First-principles data

Calculations on delta′-NbN in P6<sub>3</sub>/mmc with PBEsol (remark: doubtful: it includes the strain energy of another functional's geometry) yield an E − E(WC-type) of 12.88 meV/atom.
With PET-OMat-S (machine-learned potential), we obtain for zinc-blende VN (remark: not the ground state) an E − E(WC-type) of 344.1 meV/atom.
With TPSS, we obtain for MoP in P6<sub>3</sub>/mmc (remark: doubtful: it includes the strain energy of another functional's geometry) an E − E(WC-type) of 705.0 meV/atom.